DFT results

rev-vdW-DF2 gives the band of the bend of CH bonded to two C (mixed with the rock of CH3 bonded to O; the 2nd highest in wavenumber of 7 such; 2 modes per cell) at the reacting site after the step O-H* + SiPh(OMe)3 → O-SiPh(OMe)2* + MeOH on (101) surface of α-cristobalite SiO₂ with 4.9 Q³ silanols/nm² (cell area 1.6 nm²) (remark: not checked against measurements; the product may have lower forms) an integrated IR absorption intensity per cell, polarised along the surface normal of 0.4 km/mol.

GGA-PBEsol predicts that the band of the Si-Cl stretch of Cl bonded to Si (mixed with the motion of the slab's own bonds; one mode per cell) at the reacting site after the step SiMe3Cl → SiMe3* + Cl* on p(2×2) buckled-dimer reconstruction of clean Si(100) (cell area 1.2 nm²) (remark: not checked against measurements; the product may have lower forms; rough, from few k-points) has a sum of the two in-plane components of the infrared intensity per cell of 23 km/mol.

r²SCAN+rVV10 predicts that the band of the bend of CH bonded to two C and Hf (the 2nd highest in wavenumber of 8 such; one mode per cell) at the reacting site after the step O-H* + Hf(MeCp)2Me(OMe) → O-Hf(MeCp)2(OMe)* + CH4 on hydroxylated α-Al₂O₃(0001) (15.3 bridging OH/nm²) (cell area 1.4 nm²) (remark: not checked against measurements; the product may have lower forms) has an integrated IR absorption intensity per cell, polarised along the surface normal of 0.3 km/mol.

GGA-PBEsol predicts that the band of the antisymmetric Si-O stretch of O bonded to two Si (one mode per cell) at the reacting site after the step O-H* + SiMe3(NMe2) → O-SiMe3* + HNMe2 on fully OH-covered Si-face 4H-SiC(0001) surface (one OH on each surface Si) (cell area 1.0 nm²) (remark: not checked against measurements; an idealized termination; the product may have lower forms) has an integrated IR absorption intensity per cell, polarised along the surface normal of 280 km/mol.